crystal	system	functional	remark	result
amorphous InGaZnO$_4$ with a surface OH density of 6.9 nm⁻²	band of the umbrella of CH3 bonded to Si (3 modes per cell) at the reacting site after the step O-H* + SiMe3(NMe2) → O-SiMe3* + HNMe2, 1.2 nm² surface cell	r²SCAN+rVV10	such values missed their lab check in r2SCAN+rVV10; one small patch, and a learned potential made the glass; the product may have lower forms	harmonic wavenumber of the band's lowest mode 1252 cm-1; harmonic wavenumber of the band's highest mode 1264 cm-1
hydroxylated α-cristobalite SiO$_2$(101) (single silanols, 4.9 OH/nm²)	band of the rock of CH3 bonded to Si (the highest in wavenumber of 3 such; 3 modes per cell) at the reacting site before the step O-SiMe3* + InMe3 → O-InMe2* + SiMe4 (earlier: SiMe3(NMe2) binds at O-H and loses NMe2 as HNMe2), 1.6 nm² surface cell	r²SCAN+rVV10	such values missed their lab check in r2SCAN+rVV10	harmonic wavenumber of the band's lowest mode 852 cm-1; harmonic wavenumber of the band's highest mode 876 cm-1; harmonic wavenumber (as seen by a field normal to the surface) 875 cm-1; harmonic wavenumber (as seen by a field parallel to the surface) 855 cm-1
α-Al$_2$O$_3$(0001) (hydroxylated, bridging OH: 15.3 nm⁻²)	band of the skeletal bend at C bonded to O and Ru (mixed with the skeletal bend at Ru bonded to six C and O; the 2nd highest in wavenumber of 3 such; 2 modes per cell) at the reacting site after the step Ru(dmbd)(CO)3 → Ru(dmbd)(CO)2* + CO (dmbd = 2,3-dimethylbutadiene), 1.4 nm² surface cell	r²SCAN+rVV10	such values missed their lab check in r2SCAN+rVV10; the product may have lower forms; less sure, as it couples to atoms that were held	harmonic wavenumber of the band's lowest mode 496 cm-1; harmonic wavenumber of the band's highest mode 521 cm-1
hydroxylated m-HfO$_2$($\bar{1}$11) (2.3 terminal OH and 2.3 μ-OH per nm²)	band of the C-C stretch of CH bonded to two C and Ru (mixed with the bend of CH bonded to two C and Ru; 3 modes per cell) at the reacting site after the step O-H* + Ru(EtCp)(dmpd) → O-Ru(EtCp)* + Hdmpd (dmpd = 2,4-dimethylpentadienyl), 1.3 nm² surface cell	r²SCAN+rVV10	such values missed their lab check in r2SCAN+rVV10; the product may have lower forms	harmonic wavenumber of the band's lowest mode 1374 cm-1; harmonic wavenumber of the band's highest mode 1409 cm-1
Si(110) covered with hydrogen except at the reacting site	band of the antisymmetric Ge-H stretch of GeH3 bonded to Si (2 modes per cell) at the reacting site after the step Ge2H6(g) → GeH3* + GeH3* (at two top atoms that face each other across a trough (bare Si and bare Si)), 1.3 nm² surface cell	r²SCAN+rVV10	the product may have lower forms	harmonic wavenumber of the band's lowest mode 2163 cm-1; harmonic wavenumber of the band's highest mode 2169 cm-1
bare (0001)-oriented Ru	band of the antisymmetric deformation of CH3 bonded to C (4 modes per cell) at the reacting site before the step ZnEt* → Zn* + Et* (earlier: ZnEt2 dissociates at its bond to Et), 1.0 nm² surface cell	r²SCAN+rVV10	such values missed their lab check in r2SCAN+rVV10	harmonic wavenumber of the band's lowest mode 1461 cm-1; harmonic wavenumber of the band's highest mode 1483 cm-1
β-phase Si$_3$N$_4$ (0001) surface with areal densities of 6.0 NH$_2$/nm² and 6.0 NH/nm²	band of the Si-N stretch of NH2 bonded to Si (mixed with the motion of the slab's own bonds; 7 modes per cell) at the reacting site before the step N-H* + MoCl5 → N-MoCl4* + HCl, 1.5 nm² surface cell	r²SCAN+rVV10	such values missed their lab check in r2SCAN+rVV10	harmonic wavenumber of the band's lowest mode 824 cm-1; harmonic wavenumber of the band's highest mode 851 cm-1; harmonic wavenumber (as seen by a field normal to the surface) 851 cm-1; harmonic wavenumber (as seen by a field parallel to the surface) 831 cm-1